Calculated properties

Calculations on monoclinic (P21/c) ZrO2 with Ge on 6.25% of the cation sites (clamped to the polar phase's (111) plane at -2% biaxial strain, in its own lowest orientation, one quasi-random Zr30Ge2O64 cell) with r2SCAN+rVV10 (remark: the monoclinic phase is strongly distorted) yield an average Z*_Born(Ge) of 4.37 e, an average Z*_Born(Zr) of 5.31 e and an average Z*_Born(O) of -2.62 e.
With r2SCAN+rVV10, we obtain for polar orthorhombic Hf0.5Zr0.5O2 (space group 29) with a cation-site Ge fraction of 6.25% ((111) film, ε_xx = ε_yy = -1%, single SQS cell (Hf15Zr15Ge2O64)) an average Z*_Born(Ge) of 4.43 e, an average Z*_Born(Hf) of 5.23 e, an average Z*_Born(Zr) of 5.31 e and an average Z*_Born(O) of -2.61 e.
Calculations on tetragonal (P42/nmc) ZrO2 with Ge on 3.12% of the cation sites and uncompensated vacancies on 3.12% of the O sites (stress-free, one quasi-random Zr31GeO62 cell) with r2SCAN+rVV10 yield an average Z*_Born(Ge) of 1.53 e, an average Z*_Born(Zr) of 5.48 e and an average Z*_Born(O) of -2.76 e.